formula; symmetry; method; remark; result
ZrTi2Pd4As4; Pm; r2SCAN meta-GGA; metallic, and in good metals electrons carry most of the heat; "ratio of bulk modulus to shear modulus 2.64; v_l 5.07 km s⁻¹; shear-wave speed c_s 2.54 km s⁻¹; Debye sound velocity v_D 2.85 km s⁻¹; Debye temp. 328 K; minimum lattice thermal conductivity 0.84 W/(m K)"
Ba3CaTe2O9; P-3m1; r2SCAN meta-GGA; -; "real permittivity ε′ at 633 nm 1.5; ε″(633 nm) 1.4"
MnNiSi2; Cm; r2SCAN meta-GGA; -; resistivity × MFP, worst axis 737 ×10⁻¹⁶ Ω m²
Rb2AgBi; Cmcm; r²SCAN+rVV10; -; incompressibility 17 GPa